Computed values

With vdW-DF-C09, we obtain for PtSi [P213] a density of electronic states g(E) within roughly 0.2 eV on either side of the Fermi level of 0.223 states/eV per atom.

Calculations on A15 V3Pb [Pm-3n] (-0.8% uniaxial strain along [111]) with GGA-PBE yield a density of electronic states g(E) within roughly 0.2 eV on either side of the Fermi level of 1.351 states/eV per atom, an E_strain of 0.008 meV/atom and an applied uniaxial stress (σ > 0 for tension) of -0.182 GPa.

With GGA-PBEsol, we obtain for Hf2Ti2N3 [R3m] (cell parameters taken from Hf2Zr2N3) a density of electronic states g(E) within roughly 0.2 eV on either side of the Fermi level of 0.717 states/eV per atom.

Calculations on Cs2PtAuO6 [Fm-3m] with TPSS yield a density of electronic states g(E) within roughly 0.2 eV on either side of the Fermi level of 1.228 states/eV per atom.

Calculations on IrPt2NiSi2 [R-3m] with GGA-PBE yield a density of electronic states g(E) within roughly 0.2 eV on either side of the Fermi level of 0.601 states/eV per atom.

With GGA-PBEsol, we obtain for LaZn2 [Imma] (+1.6% biaxial strain in the (001) plane) a density of electronic states g(E) within roughly 0.2 eV on either side of the Fermi level of 0.758 states/eV per atom, an E_strain of 2.581 meV/atom and an avg. in-plane stress (+ = tension) of 1.328 GPa.

With GGA-PBEsol, we obtain for PtPdNi2 [C2/m] (under uniaxial strain of +1% in the [100] direction) a density of electronic states g(E) within roughly 0.2 eV on either side of the Fermi level of 1.520 states/eV per atom, an average Fermi velocity of 2.573 10⁵ m/s, a spin polarization P close to the Fermi level of -68.65 %, a maximum atom-resolved spin moment of 0.783 μB, an E_strain of 1.205 meV/atom and an applied uniaxial stress (σ > 0 for tension) of 2.907 GPa.

With rSCAN, we obtain for TiTa3C4 [P3m1] a density of electronic states g(E) within roughly 0.2 eV on either side of the Fermi level of 0.456 states/eV per atom.